DFT results

- amorphous phase of In-Ga-Zn-O with 1:4:1 cation stoichiometry, Ga atom (bonded to 5 O; 3.74 Å from the defect) at interstitial H (charge -1; as H on metal; nearest metals Zn at 1.8 Å, In at 1.9 Å, Ga at 2.9 Å, Zn at 2.9 Å and In at 3.1 Å): r²SCAN (remark: not checked against measurements; a learned potential made the glass; usually not the lowest form at this charge; without the cell's charged background, about 0.2 eV higher per unit of positive charge; with the core hole its sign may differ) Ga 1s binding energy shift in the initial-state approximation, relative to the Ga mean in the pristine film 0.03 eV, initial-state Ga 1s core-level shift (CLS) from the same atom's binding energy in the pristine structure -0.04 eV
- CdTe (F-43m) with Na on 3.12% of the Cd sites (4.5×10²⁰ cm⁻³), periodic array of neutral dopants, at the undoped r2SCAN+rVV10 lattice, no spin-orbit coupling: LAK on r²SCAN geometries (remark: not checked against measurements) root-mean-square matrix element for hole scattering by dopants, multiplied by the cell volume, at wavevector transfer 0.48 Å⁻¹ and 0.18 eV from the band edge 39 eV Å³
- cubic BAs (F-43m, cubic), Si at the B position complexed with As on the B site, lowest formation energy configuration for each q: HSE (remark: not checked against measurements) change in defect formation energy at -1.5% volumetric strain under hydrostatic deformation, charge state 0 414 meV, change in defect formation energy at +1.5% volumetric strain under hydrostatic deformation, charge state 0 -405 meV, ΔEf at -2% biaxial strain in the (001) plane, lowest-energy defect orientation, q = 0 630 meV, ΔEf at +2% biaxial strain in the (001) plane, lowest-energy defect orientation, q = 0 -955 meV, change in defect formation energy at -1% strain under uniaxial stress along [110] for charge state 0, most favorable orientation 111 meV, change in defect formation energy at +1% strain under uniaxial stress along [110] for charge state 0, most favorable orientation -254 meV
- solid C15H30N3O6Sb (SMILES CCN(CC)C(=O)[O][Sb]([O]C(=O)N(CC)CC)[O]C(=O)N(CC)CC), molecular crystal, sp. gr. R-3, Z(primitive) = 2: r²SCAN+rVV10//rev-vdW-DF2 (remark: the same calculation in rev-vdW-DF2 missed its lab check on differences between like compounds) heat of sublimation at 298 K 188.6 kJ/mol